DFT results

With PET-MAD-S 1.6+D3(BJ) (machine-learned potential), we obtain for ZnI2 (space group P-3m1) an ω_max(Γ) of the simulation cell of 169.4 1/cm.
Calculations on the (010) surface of Ga5P2As3 (space group Cm) (film 3.9 angstroms in thickness) with revPBE yield a conduction band minimum below the vacuum level of 3.38 eV.
With MACE-MPA-0 (machine-learned potential), we obtain for the (10-10) surface of HgSe (space group P3221) (film 4.9 angstroms in thickness) a surface energy σ of 0.33 J/m².
Calculations on LiSbSeS (space group Pm) with GW (G0W0 from PBE) (remark: doubtful: the step to a band edge, which was taken from another method's bands, may not hold here) yield a theoretical band gap E_g of 0.36 eV.